DFT results

Calculations on Ti2WCu (P4/mmm) (on the lattice of Ti2WAl) with DFT-PBEsol yield a ρλ figure of merit for basal-plane transport of 8.482 10⁻¹⁶ Ω m² and a ρ × λ parallel to the c axis of 10.26 10⁻¹⁶ Ω m².